Relaxed structures from a DFT study of these cases:
- a 2-atom Fe cluster on Co(0001)
- a single Fe adatom on Co(0001)
- a 3-atom Fe cluster on Co(0001)
- a 4-atom Fe cluster on Co(0001)
- a 5-atom Fe cluster on Co(0001)
- a 6-atom Fe cluster on Co(0001)

They can include metastable forms and reference structures, such as a clean host or a free molecule. Learned potentials proposed many of the starting structures, and made any amorphous part.

A slab (Co64Fe4, net moment 129.2 μB), relaxed in r2SCAN+rVV10 with the first 32 atoms held:
68
Lattice="9.8556 0 0 4.9278 8.5352 0 0 0 24.5" pbc="T T F"
Co 0 0 2
Co 2.464 0 2
Co 4.928 0 2
Co 7.392 0 2
Co 1.232 2.134 2
Co 3.695 2.134 2
Co 6.16 2.134 2
Co 8.623 2.134 2
Co 2.464 4.268 2
Co 4.928 4.268 2
Co 7.392 4.268 2
Co 9.855 4.268 2
Co 3.695 6.402 2
Co 6.16 6.402 2
Co 8.623 6.402 2
Co 11.087 6.402 2
Co 2.464 1.422 4.003
Co 4.928 1.422 4.003
Co 7.392 1.422 4.003
Co 9.855 1.422 4.003
Co 3.695 3.556 4.003
Co 6.16 3.556 4.003
Co 8.623 3.556 4.003
Co 11.087 3.556 4.003
Co 4.928 5.691 4.003
Co 7.392 5.691 4.003
Co 9.855 5.691 4.003
Co 12.32 5.691 4.003
Co 6.16 7.824 4.003
Co 8.623 7.824 4.003
Co 11.087 7.824 4.003
Co 13.552 7.824 4.003
Co 0.007 0.013 6.051
Co 2.458 0.013 6.052
Co 3.688 2.138 6.058
Co 6.16 2.13 6.063
Co 8.63 2.137 6.06
Co 11.087 2.137 6.092
Co 2.464 4.267 6.096
Co 4.917 4.265 6.054
Co 7.403 4.265 6.055
Co 9.855 4.266 6.096
Co 6.16 6.401 6.087
Co 8.632 6.389 6.053
Co 11.087 6.388 6.059
Co 13.543 6.39 6.053
Co 9.856 8.534 6.052
Co 12.317 8.534 6.056
Co 2.474 1.409 8.021
Co 4.914 1.42 8.03
Co 7.406 1.419 8.039
Co 9.847 1.408 8.02
Co 3.719 3.554 8.023
Co 6.162 3.608 7.979
Co 8.602 3.553 8.024
Co 11.088 3.559 8.008
Co 4.926 5.69 8.009
Co 7.395 5.69 8.01
Co 9.847 5.708 8.026
Co 12.329 5.711 8.027
Co 6.161 7.825 8.01
Co 8.575 7.801 7.975
Co 11.081 7.814 8.02
Co 13.603 7.804 7.973
Fe 6.152 2.18 9.905
Fe 12.371 8.432 9.902
Fe 9.788 8.468 9.903
Fe 6.209 0.73 11.72

A slab (Co64Fe5, net moment 127.2 μB), relaxed in RPBE with the first 32 atoms held:
69
Lattice="10.0624 0 0 5.0312 8.7143 0 0 0 25.014" pbc="T T F"
Co 0 0 2.042
Co 2.516 0 2.042
Co 5.031 0 2.042
Co 7.547 0 2.042
Co 1.258 2.179 2.042
Co 3.773 2.179 2.042
Co 6.289 2.179 2.042
Co 8.804 2.179 2.042
Co 2.516 4.357 2.042
Co 5.031 4.357 2.042
Co 7.547 4.357 2.042
Co 10.062 4.357 2.042
Co 3.773 6.536 2.042
Co 6.289 6.536 2.042
Co 8.804 6.536 2.042
Co 11.32 6.536 2.042
Co 2.516 1.452 4.087
Co 5.031 1.452 4.087
Co 7.547 1.452 4.087
Co 10.062 1.452 4.087
Co 3.773 3.631 4.087
Co 6.289 3.631 4.087
Co 8.804 3.631 4.087
Co 11.32 3.631 4.087
Co 5.031 5.81 4.087
Co 7.547 5.81 4.087
Co 10.062 5.81 4.087
Co 12.578 5.81 4.087
Co 6.289 7.988 4.087
Co 8.804 7.988 4.087
Co 11.32 7.988 4.087
Co 13.836 7.988 4.087
Co 10.085 4.345 6.133
Co 6.281 6.542 6.136
Co 0.009 0.007 6.153
Co 2.52 0.016 6.174
Co 5.023 0.007 6.158
Co 7.547 0.002 6.155
Co 1.266 2.186 6.17
Co 3.77 2.183 6.191
Co 6.281 2.186 6.159
Co 8.802 2.172 6.162
Co 2.514 4.349 6.17
Co 5.021 4.35 6.176
Co 7.531 4.358 6.155
Co 3.773 6.526 6.154
Co 11.326 6.544 6.16
Co 8.797 6.552 6.155
Co 5.029 1.456 8.14
Co 8.804 3.687 8.118
Co 7.548 5.809 8.138
Co 10.012 5.781 8.114
Co 2.51 1.441 8.159
Co 7.51 1.466 8.188
Co 10.09 1.473 8.201
Co 3.781 3.646 8.161
Co 6.306 3.63 8.163
Co 11.305 3.64 8.176
Co 5.084 5.794 8.167
Co 12.569 5.779 8.2
Co 6.335 7.953 8.16
Co 8.816 7.976 8.163
Co 11.291 8.015 8.187
Co 13.848 7.982 8.158
Fe 8.767 2.277 9.989
Fe 11.2 6.524 9.99
Fe 3.831 6.41 10.079
Fe 5.164 8.696 10.074
Fe 12.742 8.611 10.164

A slab (Co64Fe5, net moment 127.2 μB), relaxed in RPBE with the first 32 atoms held:
69
Lattice="10.0624 0 0 5.0312 8.7143 0 0 0 25.014" pbc="T T F"
Co 0 0 2.042
Co 2.516 0 2.042
Co 5.031 0 2.042
Co 7.547 0 2.042
Co 1.258 2.179 2.042
Co 3.773 2.179 2.042
Co 6.289 2.179 2.042
Co 8.804 2.179 2.042
Co 2.516 4.357 2.042
Co 5.031 4.357 2.042
Co 7.547 4.357 2.042
Co 10.062 4.357 2.042
Co 3.773 6.536 2.042
Co 6.289 6.536 2.042
Co 8.804 6.536 2.042
Co 11.32 6.536 2.042
Co 2.516 1.452 4.087
Co 5.031 1.452 4.087
Co 7.547 1.452 4.087
Co 10.062 1.452 4.087
Co 3.773 3.631 4.087
Co 6.289 3.631 4.087
Co 8.804 3.631 4.087
Co 11.32 3.631 4.087
Co 5.031 5.81 4.087
Co 7.547 5.81 4.087
Co 10.062 5.81 4.087
Co 12.578 5.81 4.087
Co 6.289 7.988 4.087
Co 8.804 7.988 4.087
Co 11.32 7.988 4.087
Co 13.836 7.988 4.087
Co 6.292 2.193 6.141
Co 8.806 2.172 6.145
Co 7.524 8.71 6.135
Co 5.056 0.001 6.152
Co 3.778 2.188 6.163
Co 11.312 2.185 6.176
Co 2.528 4.355 6.161
Co 5.04 4.362 6.194
Co 7.535 4.367 6.158
Co 10.069 4.359 6.15
Co 3.787 6.527 6.192
Co 6.283 6.544 6.171
Co 8.814 6.53 6.152
Co 11.337 6.538 6.158
Co 5.035 8.707 6.17
Co 12.594 8.693 6.159
Co 2.547 1.437 8.138
Co 7.49 1.401 8.116
Co 5.027 1.452 8.141
Co 8.799 3.636 8.135
Co 12.588 5.803 8.14
Co 8.798 8.059 8.1
Co 10.021 1.415 8.204
Co 3.775 3.619 8.164
Co 6.291 3.572 8.225
Co 11.346 3.658 8.2
Co 5.058 5.788 8.174
Co 10.105 5.828 8.181
Co 7.551 5.858 8.187
Co 6.301 8.006 8.177
Co 11.301 7.982 8.168
Co 13.829 7.979 8.151
Fe 8.55 2.236 10.05
Fe 11.296 2.155 9.996
Fe 8.913 6.726 9.999
Fe 7.366 4.561 10.116
Fe 9.851 4.341 10.163

A slab (Co64Fe5, net moment 126.9 μB), relaxed in RPBE with the first 32 atoms held:
69
Lattice="10.0624 0 0 5.0312 8.7143 0 0 0 25.014" pbc="T T F"
Co 0 0 2.042
Co 2.516 0 2.042
Co 5.031 0 2.042
Co 7.547 0 2.042
Co 1.258 2.179 2.042
Co 3.773 2.179 2.042
Co 6.289 2.179 2.042
Co 8.804 2.179 2.042
Co 2.516 4.357 2.042
Co 5.031 4.357 2.042
Co 7.547 4.357 2.042
Co 10.062 4.357 2.042
Co 3.773 6.536 2.042
Co 6.289 6.536 2.042
Co 8.804 6.536 2.042
Co 11.32 6.536 2.042
Co 2.516 1.452 4.087
Co 5.031 1.452 4.087
Co 7.547 1.452 4.087
Co 10.062 1.452 4.087
Co 3.773 3.631 4.087
Co 6.289 3.631 4.087
Co 8.804 3.631 4.087
Co 11.32 3.631 4.087
Co 5.031 5.81 4.087
Co 7.547 5.81 4.087
Co 10.062 5.81 4.087
Co 12.578 5.81 4.087
Co 6.289 7.988 4.087
Co 8.804 7.988 4.087
Co 11.32 7.988 4.087
Co 13.836 7.988 4.087
Co 6.295 6.535 6.141
Co 2.528 0.016 6.158
Co 5.04 0.007 6.169
Co 7.543 0.005 6.164
Co 10.052 0.003 6.154
Co 1.271 2.178 6.167
Co 3.768 2.185 6.214
Co 6.29 2.173 6.17
Co 8.795 2.186 6.161
Co 5.026 4.343 6.158
Co 2.525 4.35 6.167
Co 7.546 4.37 6.171
Co 10.069 4.356 6.18
Co 8.795 6.534 6.17
Co 11.311 6.546 6.161
Co 13.831 6.548 6.153
Co 10.06 1.503 8.131
Co 6.297 3.585 8.139
Co 11.325 3.63 8.146
Co 5.021 5.783 8.109
Co 12.534 5.789 8.129
Co 6.309 8.012 8.111
Co 8.851 8.009 8.139
Co 2.51 1.446 8.211
Co 7.57 1.449 8.155
Co 5.037 1.452 8.156
Co 3.778 3.641 8.211
Co 8.797 3.637 8.157
Co 7.565 5.801 8.235
Co 10.055 5.816 8.157
Co 11.336 7.973 8.155
Co 13.816 8.001 8.231
Fe 6.129 5.101 10.087
Fe 3.848 6.414 10.065
Fe 7.459 7.394 10.088
Fe 5.178 8.708 10.066
Fe 5.66 6.902 11.585

A slab (Co64Fe5, net moment 132.4 μB), relaxed in r2SCAN+rVV10 with the first 32 atoms held:
69
Lattice="9.8556 0 0 4.9278 8.5352 0 0 0 24.5" pbc="T T F"
Co 0 0 2
Co 2.464 0 2
Co 4.928 0 2
Co 7.392 0 2
Co 1.232 2.134 2
Co 3.695 2.134 2
Co 6.16 2.134 2
Co 8.623 2.134 2
Co 2.464 4.268 2
Co 4.928 4.268 2
Co 7.392 4.268 2
Co 9.855 4.268 2
Co 3.695 6.402 2
Co 6.16 6.402 2
Co 8.623 6.402 2
Co 11.087 6.402 2
Co 2.464 1.422 4.003
Co 4.928 1.422 4.003
Co 7.392 1.422 4.003
Co 9.855 1.422 4.003
Co 3.695 3.556 4.003
Co 6.16 3.556 4.003
Co 8.623 3.556 4.003
Co 11.087 3.556 4.003
Co 4.928 5.691 4.003
Co 7.392 5.691 4.003
Co 9.855 5.691 4.003
Co 12.32 5.691 4.003
Co 6.16 7.824 4.003
Co 8.623 7.824 4.003
Co 11.087 7.824 4.003
Co 13.552 7.824 4.003
Co 6.154 2.148 6.04
Co 8.622 2.124 6.031
Co 9.862 4.268 6.036
Co 8.633 6.393 6.04
Co 7.361 8.533 6.019
Co 4.966 0.002 6.052
Co 3.703 2.142 6.067
Co 11.075 2.138 6.073
Co 2.477 4.261 6.064
Co 4.937 4.273 6.102
Co 7.371 4.276 6.061
Co 3.713 6.386 6.102
Co 6.156 6.407 6.079
Co 11.11 6.4 6.063
Co 4.928 8.528 6.075
Co 12.338 8.504 6.056
Co 7.327 1.36 7.947
Co 8.608 7.905 7.922
Co 2.491 1.413 7.986
Co 4.915 1.416 8.031
Co 3.7 3.542 8.038
Co 8.626 3.557 7.955
Co 11.102 3.572 8.049
Co 7.411 5.739 8.049
Co 9.884 5.717 8.022
Co 12.329 5.678 8.013
Co 6.176 7.844 8.046
Co 13.547 7.815 8.018
Co 9.798 1.399 8.062
Co 6.177 3.478 8.095
Co 4.961 5.662 8.054
Co 11.061 7.815 8.061
Fe 1.209 2.083 9.83
Fe 8.741 6.682 9.824
Fe 8.298 2.239 9.86
Fe 9.645 4.303 9.947
Fe 7.135 4.538 9.956

A slab (Co64Fe5, net moment 132.2 μB), relaxed in r2SCAN+rVV10 with the first 32 atoms held:
69
Lattice="9.8556 0 0 4.9278 8.5352 0 0 0 24.5" pbc="T T F"
Co 0 0 2
Co 2.464 0 2
Co 4.928 0 2
Co 7.392 0 2
Co 1.232 2.134 2
Co 3.695 2.134 2
Co 6.16 2.134 2
Co 8.623 2.134 2
Co 2.464 4.268 2
Co 4.928 4.268 2
Co 7.392 4.268 2
Co 9.855 4.268 2
Co 3.695 6.402 2
Co 6.16 6.402 2
Co 8.623 6.402 2
Co 11.087 6.402 2
Co 2.464 1.422 4.003
Co 4.928 1.422 4.003
Co 7.392 1.422 4.003
Co 9.855 1.422 4.003
Co 3.695 3.556 4.003
Co 6.16 3.556 4.003
Co 8.623 3.556 4.003
Co 11.087 3.556 4.003
Co 4.928 5.691 4.003
Co 7.392 5.691 4.003
Co 9.855 5.691 4.003
Co 12.32 5.691 4.003
Co 6.16 7.824 4.003
Co 8.623 7.824 4.003
Co 11.087 7.824 4.003
Co 13.552 7.824 4.003
Co 6.172 6.396 6.039
Co 2.475 0.016 6.056
Co 4.937 0.009 6.063
Co 7.387 0.004 6.06
Co 9.845 0.003 6.051
Co 1.248 2.134 6.064
Co 3.686 2.141 6.121
Co 6.158 2.123 6.063
Co 8.613 2.143 6.057
Co 2.473 4.256 6.064
Co 4.92 4.251 6.056
Co 7.388 4.278 6.076
Co 9.864 4.264 6.085
Co 8.614 6.402 6.076
Co 11.075 6.408 6.057
Co 13.545 6.411 6.051
Co 4.932 1.421 8.015
Co 7.419 1.417 8.017
Co 9.86 1.478 7.98
Co 6.161 3.496 8.004
Co 8.614 3.566 8.029
Co 11.094 3.554 8.012
Co 4.913 5.679 7.964
Co 9.844 5.696 8.029
Co 12.274 5.66 7.98
Co 6.164 7.843 7.964
Co 11.107 7.804 8.017
Co 8.678 7.855 8.004
Co 2.453 1.411 8.091
Co 3.701 3.573 8.091
Co 7.409 5.681 8.097
Co 13.536 7.834 8.072
Fe 0.129 0.018 9.892
Fe 6.007 4.982 9.914
Fe 3.742 6.284 9.892
Fe 7.317 7.245 9.914
Fe 5.537 6.762 11.405

A slab (Co64Fe6, net moment 130.2 μB), relaxed in RPBE with the first 32 atoms held:
70
Lattice="10.0624 0 0 5.0312 8.7143 0 0 0 25.014" pbc="T T F"
Co 0 0 2.042
Co 2.516 0 2.042
Co 5.031 0 2.042
Co 7.547 0 2.042
Co 1.258 2.179 2.042
Co 3.773 2.179 2.042
Co 6.289 2.179 2.042
Co 8.804 2.179 2.042
Co 2.516 4.357 2.042
Co 5.031 4.357 2.042
Co 7.547 4.357 2.042
Co 10.062 4.357 2.042
Co 3.773 6.536 2.042
Co 6.289 6.536 2.042
Co 8.804 6.536 2.042
Co 11.32 6.536 2.042
Co 2.516 1.452 4.087
Co 5.031 1.452 4.087
Co 7.547 1.452 4.087
Co 10.062 1.452 4.087
Co 3.773 3.631 4.087
Co 6.289 3.631 4.087
Co 8.804 3.631 4.087
Co 11.32 3.631 4.087
Co 5.031 5.81 4.087
Co 7.547 5.81 4.087
Co 10.062 5.81 4.087
Co 12.578 5.81 4.087
Co 6.289 7.988 4.087
Co 8.804 7.988 4.087
Co 11.32 7.988 4.087
Co 13.836 7.988 4.087
Co 7.548 0.03 6.13
Co 3.8 6.522 6.131
Co 11.296 6.522 6.131
Co 0.011 0.006 6.158
Co 5.023 0.006 6.158
Co 3.78 2.182 6.151
Co 6.299 2.185 6.173
Co 8.798 2.185 6.173
Co 11.316 2.182 6.152
Co 2.517 4.347 6.158
Co 5.042 4.362 6.173
Co 7.548 4.358 6.188
Co 10.055 4.362 6.174
Co 6.291 6.526 6.174
Co 8.805 6.527 6.174
Co 7.548 8.709 6.152
Co 6.287 3.63 8.147
Co 8.809 3.629 8.147
Co 7.548 5.814 8.147
Co 12.578 5.862 8.103
Co 11.365 7.963 8.103
Co 13.792 7.963 8.103
Co 7.547 1.428 8.19
Co 2.517 1.453 8.159
Co 5.06 1.466 8.191
Co 10.037 1.466 8.193
Co 3.799 3.649 8.191
Co 11.298 3.65 8.193
Co 5.01 5.821 8.191
Co 10.084 5.822 8.191
Co 6.288 7.959 8.193
Co 8.809 7.959 8.192
Fe 12.584 4.496 9.989
Fe 10.183 8.648 9.989
Fe 14.975 8.646 9.988
Fe 2.518 0.019 10.169
Fe 1.271 2.176 10.168
Fe 3.764 2.175 10.168

A slab (Co64Fe6, net moment 130.2 μB), relaxed in RPBE with the first 32 atoms held:
70
Lattice="10.0624 0 0 5.0312 8.7143 0 0 0 25.014" pbc="T T F"
Co 0 0 2.042
Co 2.516 0 2.042
Co 5.031 0 2.042
Co 7.547 0 2.042
Co 1.258 2.179 2.042
Co 3.773 2.179 2.042
Co 6.289 2.179 2.042
Co 8.804 2.179 2.042
Co 2.516 4.357 2.042
Co 5.031 4.357 2.042
Co 7.547 4.357 2.042
Co 10.062 4.357 2.042
Co 3.773 6.536 2.042
Co 6.289 6.536 2.042
Co 8.804 6.536 2.042
Co 11.32 6.536 2.042
Co 2.516 1.452 4.087
Co 5.031 1.452 4.087
Co 7.547 1.452 4.087
Co 10.062 1.452 4.087
Co 3.773 3.631 4.087
Co 6.289 3.631 4.087
Co 8.804 3.631 4.087
Co 11.32 3.631 4.087
Co 5.031 5.81 4.087
Co 7.547 5.81 4.087
Co 10.062 5.81 4.087
Co 12.578 5.81 4.087
Co 6.289 7.988 4.087
Co 8.804 7.988 4.087
Co 11.32 7.988 4.087
Co 13.836 7.988 4.087
Co 10.059 0.014 6.136
Co 3.771 2.19 6.142
Co 5.032 4.355 6.142
Co 11.303 6.529 6.15
Co 7.55 8.711 6.144
Co 7.541 0.006 6.167
Co 6.306 2.173 6.165
Co 8.812 2.188 6.19
Co 11.308 2.187 6.158
Co 2.532 4.348 6.17
Co 7.577 4.349 6.162
Co 10.062 4.364 6.178
Co 3.796 6.537 6.152
Co 6.306 6.508 6.152
Co 8.812 6.526 6.168
Co 10.061 8.701 6.157
Co 5.02 1.436 8.138
Co 2.51 1.459 8.14
Co 6.321 3.687 8.108
Co 7.549 5.804 8.145
Co 12.579 5.875 8.113
Co 6.231 7.934 8.096
Co 13.825 7.988 8.138
Co 7.571 1.449 8.213
Co 10.059 1.388 8.216
Co 8.826 3.604 8.192
Co 11.328 3.674 8.194
Co 5.015 5.811 8.16
Co 10.08 5.83 8.183
Co 8.751 7.946 8.191
Co 11.343 7.98 8.182
Co 3.86 3.633 8.269
Fe 2.202 0.077 10.042
Fe 6.101 2.294 10.005
Fe 12.649 4.526 10.022
Fe 11.09 2.372 10.113
Fe 9.949 8.703 10.056
Fe 3.548 2.151 10.255

A slab (Co64Fe6, net moment 130.1 μB), relaxed in RPBE with the first 32 atoms held:
70
Lattice="10.0624 0 0 5.0312 8.7143 0 0 0 25.014" pbc="T T F"
Co 0 0 2.042
Co 2.516 0 2.042
Co 5.031 0 2.042
Co 7.547 0 2.042
Co 1.258 2.179 2.042
Co 3.773 2.179 2.042
Co 6.289 2.179 2.042
Co 8.804 2.179 2.042
Co 2.516 4.357 2.042
Co 5.031 4.357 2.042
Co 7.547 4.357 2.042
Co 10.062 4.357 2.042
Co 3.773 6.536 2.042
Co 6.289 6.536 2.042
Co 8.804 6.536 2.042
Co 11.32 6.536 2.042
Co 2.516 1.452 4.087
Co 5.031 1.452 4.087
Co 7.547 1.452 4.087
Co 10.062 1.452 4.087
Co 3.773 3.631 4.087
Co 6.289 3.631 4.087
Co 8.804 3.631 4.087
Co 11.32 3.631 4.087
Co 5.031 5.81 4.087
Co 7.547 5.81 4.087
Co 10.062 5.81 4.087
Co 12.578 5.81 4.087
Co 6.289 7.988 4.087
Co 8.804 7.988 4.087
Co 11.32 7.988 4.087
Co 13.836 7.988 4.087
Co 5.01 0 6.143
Co 6.257 2.183 6.134
Co 8.81 2.192 6.128
Co 5.015 4.33 6.14
Co 6.303 6.537 6.117
Co 1.272 2.185 6.154
Co 3.751 2.168 6.19
Co 2.514 4.356 6.167
Co 7.534 4.353 6.169
Co 10.074 4.358 6.175
Co 8.814 6.53 6.188
Co 11.328 6.523 6.169
Co 13.835 6.562 6.181
Co 7.53 8.712 6.194
Co 12.589 8.705 6.152
Co 15.075 8.709 6.201
Co 7.514 1.523 8.068
Co 10.082 1.506 8.14
Co 5.085 5.751 8.058
Co 7.573 5.797 8.146
Co 11.267 7.995 8.114
Co 2.495 1.423 8.201
Co 4.987 1.46 8.162
Co 3.777 3.612 8.152
Co 6.291 3.623 8.177
Co 11.324 3.645 8.166
Co 8.812 3.684 8.163
Co 10.086 5.802 8.195
Co 12.66 5.778 8.194
Co 6.271 7.898 8.177
Co 8.791 7.989 8.171
Co 13.775 8.078 8.384
Fe 6.507 0.706 10.034
Fe 8.716 2.01 10.041
Fe 0.581 0.311 10.101
Fe 4.445 6.635 10.102
Fe 11.908 6.88 10.097
Fe 13.483 8.538 11.149

A slab (Co64Fe6, net moment 130.1 μB), relaxed in RPBE with the first 32 atoms held:
70
Lattice="10.0624 0 0 5.0312 8.7143 0 0 0 25.014" pbc="T T F"
Co 0 0 2.042
Co 2.516 0 2.042
Co 5.031 0 2.042
Co 7.547 0 2.042
Co 1.258 2.179 2.042
Co 3.773 2.179 2.042
Co 6.289 2.179 2.042
Co 8.804 2.179 2.042
Co 2.516 4.357 2.042
Co 5.031 4.357 2.042
Co 7.547 4.357 2.042
Co 10.062 4.357 2.042
Co 3.773 6.536 2.042
Co 6.289 6.536 2.042
Co 8.804 6.536 2.042
Co 11.32 6.536 2.042
Co 2.516 1.452 4.087
Co 5.031 1.452 4.087
Co 7.547 1.452 4.087
Co 10.062 1.452 4.087
Co 3.773 3.631 4.087
Co 6.289 3.631 4.087
Co 8.804 3.631 4.087
Co 11.32 3.631 4.087
Co 5.031 5.81 4.087
Co 7.547 5.81 4.087
Co 10.062 5.81 4.087
Co 12.578 5.81 4.087
Co 6.289 7.988 4.087
Co 8.804 7.988 4.087
Co 11.32 7.988 4.087
Co 13.836 7.988 4.087
Co 5.046 0.028 6.139
Co 7.527 0.026 6.133
Co 8.795 2.197 6.142
Co 8.81 6.524 6.119
Co 13.828 6.525 6.124
Co 1.273 2.178 6.168
Co 3.774 2.18 6.167
Co 6.287 2.203 6.189
Co 2.52 4.347 6.174
Co 5.033 4.342 6.152
Co 7.54 4.374 6.195
Co 10.072 4.352 6.187
Co 11.318 6.55 6.168
Co 6.286 6.555 6.201
Co 5.046 8.711 6.151
Co 7.524 8.703 6.181
Co 5.05 1.459 8.15
Co 10.029 1.496 8.115
Co 4.992 5.765 8.137
Co 10.089 5.793 8.149
Co 8.882 7.971 8.059
Co 13.756 7.981 8.065
Co 2.583 1.397 8.195
Co 7.519 1.489 8.163
Co 3.762 3.619 8.166
Co 8.796 3.644 8.172
Co 11.337 3.612 8.193
Co 6.303 3.664 8.201
Co 12.535 5.773 8.16
Co 7.618 5.871 8.183
Co 11.327 7.992 8.18
Co 6.176 7.996 8.386
Fe 8.927 0.546 10.03
Fe 13.926 6.696 10.037
Fe 1.251 1.485 10.099
Fe 6.3 5.866 10.098
Fe 7.792 8.066 10.102
Fe 5.627 8.008 11.146

A slab (Co64Fe6, net moment 135.8 μB), relaxed in r2SCAN+rVV10 with the first 32 atoms held:
70
Lattice="9.8556 0 0 4.9278 8.5352 0 0 0 24.5" pbc="T T F"
Co 0 0 2
Co 2.464 0 2
Co 4.928 0 2
Co 7.392 0 2
Co 1.232 2.134 2
Co 3.695 2.134 2
Co 6.16 2.134 2
Co 8.623 2.134 2
Co 2.464 4.268 2
Co 4.928 4.268 2
Co 7.392 4.268 2
Co 9.855 4.268 2
Co 3.695 6.402 2
Co 6.16 6.402 2
Co 8.623 6.402 2
Co 11.087 6.402 2
Co 2.464 1.422 4.003
Co 4.928 1.422 4.003
Co 7.392 1.422 4.003
Co 9.855 1.422 4.003
Co 3.695 3.556 4.003
Co 6.16 3.556 4.003
Co 8.623 3.556 4.003
Co 11.087 3.556 4.003
Co 4.928 5.691 4.003
Co 7.392 5.691 4.003
Co 9.855 5.691 4.003
Co 12.32 5.691 4.003
Co 6.16 7.824 4.003
Co 8.623 7.824 4.003
Co 11.087 7.824 4.003
Co 13.552 7.824 4.003
Co 7.392 0.038 6.018
Co 3.704 2.138 6.05
Co 3.729 6.383 6.019
Co 11.055 6.383 6.018
Co 0.013 0.008 6.051
Co 4.915 0.008 6.051
Co 6.167 2.141 6.079
Co 8.617 2.141 6.079
Co 11.08 2.139 6.05
Co 2.464 4.253 6.051
Co 4.938 4.27 6.079
Co 7.392 4.268 6.098
Co 9.846 4.27 6.079
Co 6.163 6.392 6.079
Co 8.621 6.392 6.079
Co 7.392 8.527 6.05
Co 12.319 5.748 7.938
Co 11.137 7.796 7.938
Co 13.502 7.795 7.938
Co 2.464 1.423 7.996
Co 3.709 3.583 8.05
Co 6.152 3.552 8.024
Co 8.633 3.552 8.025
Co 7.392 5.699 8.024
Co 4.957 1.421 8.05
Co 7.392 1.389 8.09
Co 9.827 1.42 8.051
Co 11.076 3.583 8.051
Co 4.898 5.707 8.092
Co 9.885 5.707 8.09
Co 6.143 7.8 8.05
Co 8.639 7.8 8.05
Fe 12.323 4.472 9.829
Fe 10.028 8.434 9.829
Fe 14.607 8.433 9.829
Fe 3.712 2.145 9.963
Fe 11.065 2.149 9.964
Fe 7.39 8.519 9.963

A slab (Co64Fe6, net moment 136.1 μB), relaxed in r2SCAN+rVV10 with the first 32 atoms held:
70
Lattice="9.8556 0 0 4.9278 8.5352 0 0 0 24.5" pbc="T T F"
Co 0 0 2
Co 2.464 0 2
Co 4.928 0 2
Co 7.392 0 2
Co 1.232 2.134 2
Co 3.695 2.134 2
Co 6.16 2.134 2
Co 8.623 2.134 2
Co 2.464 4.268 2
Co 4.928 4.268 2
Co 7.392 4.268 2
Co 9.855 4.268 2
Co 3.695 6.402 2
Co 6.16 6.402 2
Co 8.623 6.402 2
Co 11.087 6.402 2
Co 2.464 1.422 4.003
Co 4.928 1.422 4.003
Co 7.392 1.422 4.003
Co 9.855 1.422 4.003
Co 3.695 3.556 4.003
Co 6.16 3.556 4.003
Co 8.623 3.556 4.003
Co 11.087 3.556 4.003
Co 4.928 5.691 4.003
Co 7.392 5.691 4.003
Co 9.855 5.691 4.003
Co 12.32 5.691 4.003
Co 6.16 7.824 4.003
Co 8.623 7.824 4.003
Co 11.087 7.824 4.003
Co 13.552 7.824 4.003
Co 4.915 -0.001 6.05
Co 6.124 2.131 6.039
Co 8.628 2.155 6.026
Co 4.912 4.24 6.038
Co 6.184 6.401 6.012
Co 1.245 2.134 6.051
Co 3.667 2.123 6.092
Co 2.47 4.269 6.066
Co 7.372 4.265 6.075
Co 9.87 4.271 6.074
Co 8.634 6.393 6.096
Co 11.094 6.389 6.067
Co 13.552 6.437 6.082
Co 7.375 8.532 6.099
Co 12.33 8.527 6.058
Co 14.769 8.527 6.106
Co 7.366 1.496 7.933
Co 4.975 5.634 7.903
Co 4.868 1.439 8.035
Co 9.868 1.474 7.995
Co 3.704 3.546 8.015
Co 8.634 3.622 8.018
Co 11.089 3.572 8.027
Co 7.415 5.677 8.025
Co 12.396 5.66 8.045
Co 6.128 7.722 8.04
Co 8.61 7.825 8.05
Co 11.04 7.815 7.992
Co 2.443 1.395 8.08
Co 6.17 3.544 8.064
Co 9.874 5.691 8.067
Co 13.486 7.906 8.266
Fe 0.644 0.337 9.94
Fe 6.35 0.702 9.866
Fe 8.548 2.007 9.875
Fe 4.416 6.503 9.945
Fe 11.69 6.71 9.952
Fe 13.231 8.394 10.973
